Q: What does TASK give for the (110) surface of CaPtP (space group P2₁3) (8.7 Å film)?
A: The mean density of states in a window of roughly ±0.2 eV centred on E_F is 0.267 states/eV per atom.

Task: estimate the PBEsol result for the (001) surface of Cr₂Al₃ (space group P4₁32) (8.1 Å film) (remark: doubtful).
Answer: mean density of states in a window of roughly ±0.2 eV centred on E_F 0.769 states/eV per atom and largest local magnetic moment (spin contribution) 1.885 Bohr magnetons

Q: What does r2SCAN+D3(BJ) give for the (112̄0) surface of La₂RhPtP₂ (space group P6̄m2) (6.2 Å film)?
A: The mean density of states in a window of roughly ±0.2 eV centred on E_F is 0.701 states/eV per atom.

Q: What does r2SCAN give for the (100) surface of La₂Ni₂Ga (space group Cmmm) (7.9 Å film)?
A: The mean density of states in a window of roughly ±0.2 eV centred on E_F is 0.700 states/eV per atom.

Q: What does r2SCAN+D3(BJ) give for a two-dimensional (2D) nanosheet of TaNi₂Te₂ (space group Pnma) (2 layers)?
A: The mean density of states in a window of roughly ±0.2 eV centred on E_F is 0.474 states/eV per atom.

Task: estimate the HSE06 result for the (112̄0) surface of AlTiSiN (space group P6₃mc) (7.1 Å film) (remark: doubtful: the cells may differ in a second way, such as a distortion that only some of them made, so their differences needn't come from the stated change).
Answer: mean density of states in a window of roughly ±0.2 eV centred on E_F 0.218 states/eV per atom

Q: What does LDA (VWN) give for the (110) surface of Sc2RuPd (space group P4/mmm) (9.1 Å film)?
A: The mean density of states in a window of roughly ±0.2 eV centred on E_F is 0.667 states/eV per atom.

Task: estimate the r2SCAN result for the (110) surface of Au₄Ag₄Sn (space group I4/mmm) (18.9 Å film) (remark: doubtful).
Answer: mean density of states in a window of roughly ±0.2 eV centred on E_F 0.288 states/eV per atom

Q: What does r2SCAN give for AlSn₄ (space group Ccce) (remark: doubtful)?
A: The mean density of states in a window of roughly ±0.2 eV centred on E_F is 0.465 states/eV per atom.

Q: What does HSE06 give for the (100) surface of HfRuPdGa (space group I4̄m2) (10.5 Å film)?
A: The mean density of states in a window of roughly ±0.2 eV centred on E_F is 0.380 states/eV per atom.

Q: What does HSE06 give for the (100) surface of Hf₂Rh₂In (space group P4/mbm) (7.5 Å film) (remark: doubtful)?
A: The mean density of states in a window of roughly ±0.2 eV centred on E_F is 0.567 states/eV per atom.

Task: estimate the PBEsol result for the (101) surface of Mg₂Au₃Bi (space group P4/mmm) (15.8 Å film).
Answer: mean density of states in a window of roughly ±0.2 eV centred on E_F 0.372 states/eV per atom

Q: What does r2SCAN give for CaCuBi (space group P6₃mc) (remark: doubtful: it relaxed to a cell whose proportions differ from the given one's by over 8%)?
A: The mean density of states in a window of roughly ±0.2 eV centred on E_F is 0.075 states/eV per atom, the modulus of rigidity (Hill average) is 30.34 GPa, the E_Hill is 73.58 GPa, the elastic stiffness constant C11 is 125.1 GPa, the elastic stiffness constant C12 is 47.02 GPa and the elastic stiffness constant C13 is 18.59 GPa.

Q: What does PBEsol give for the (110) surface of VW₃ (space group Fm3̄m) (6.6 Å film) (remark: doubtful)?
A: The mean density of states in a window of roughly ±0.2 eV centred on E_F is 1.060 states/eV per atom.

Task: estimate the r2SCAN+SOC result for the (100) surface of Hf₂Zn (space group I4/mmm) (11.2 Å film).
Answer: mean density of states in a window of roughly ±0.2 eV centred on E_F 0.916 states/eV per atom

Q: What does PBEsol give for the (101̄0) surface of La₃PdSn₃Ge₂ (space group P6̄2m) (19.8 Å film) (remark: doubtful: the cells may differ in a second way, such as a distortion that only some of them made, so their differences needn't come from the stated change)?
A: The mean density of states in a window of roughly ±0.2 eV centred on E_F is 0.509 states/eV per atom.

Task: estimate the HSE06 result for ZrAgAl (space group Cmcm).
Answer: mean density of states in a window of roughly ±0.2 eV centred on E_F 0.362 states/eV per atom

Task: estimate the SG4 result for the (112̄0) surface of Ba₂AgCu (space group R3m) (6.9 Å film).
Answer: mean density of states in a window of roughly ±0.2 eV centred on E_F 0.786 states/eV per atom

Q: What does r2SCAN give for the (010) surface of SrLaAu₃ (space group Cmcm) (14.3 Å film)?
A: The mean density of states in a window of roughly ±0.2 eV centred on E_F is 0.606 states/eV per atom.

Task: estimate the rev-vdW-DF2 result for the (001) surface of Ta₁₀Nb (space group C2/m) (21.3 Å film).
Answer: mean density of states in a window of roughly ±0.2 eV centred on E_F 1.244 states/eV per atom

Q: What does HSEsol give for the (112̄0) surface of YScAsTe (space group R3m) (6.0 Å film)?
A: The mean density of states in a window of roughly ±0.2 eV centred on E_F is 0.464 states/eV per atom.

Task: estimate the r2SCAN result for the (110) surface of Ba₃Pd₂Ge₄ (space group C2/m) (15.9 Å film).
Answer: mean density of states in a window of roughly ±0.2 eV centred on E_F 0.554 states/eV per atom

Task: estimate the r2SCAN result for the (112̄0) surface of Fe₄Ni₃ (space group R3m) (6.2 Å film).
Answer: mean density of states in a window of roughly ±0.2 eV centred on E_F 0.723 states/eV per atom, near-E_F spin polarization -65.39 % and largest local magnetic moment (spin contribution) 3.238 Bohr magnetons

Task: estimate the HSE06 result for a slab model of the (100) surface of BaTiNiAs₂ (about 12 Å thick, with Ta for the outermost Ti).
Answer: mean density of states in a window of roughly ±0.2 eV centred on E_F 0.186 states/eV per atom, near-E_F spin polarization 23.66 % and largest local magnetic moment (spin contribution) 0.864 Bohr magnetons